Computed values

MACE-MPA-0 (machine-learned potential) gives Ga3BP4 in P-4m2 an incompressibility of 88 GPa.
PET-OMat-S (machine-learned potential) predicts that Mo₂ZrCN₂ in I4/mmm, no. 139 has a maximum zone-centre vibrational frequency of the computational cell of 691.5 cm-1.